## α-cristobalite SiO2(101) with a single-silanol density of 4.9 nm⁻², band of the bend of CH bonded to two C and Hf (mixed with the C-C stretch of CH bonded to two C and Hf; the highest in wavenumber of 7 such; 2 modes per cell) at the reacting site after the step O-H* + Hf(MeCp)2Me(OMe) → O-Hf(MeCp)Me(OMe)* + MeCpH, supercell cross-section 1.6 nm²
GGA-PBEsol results
remark: such values missed their lab check in r2SCAN+rVV10; the product may have lower forms
harmonic freq. (intensity-weighted avg.): 1397 cm⁻¹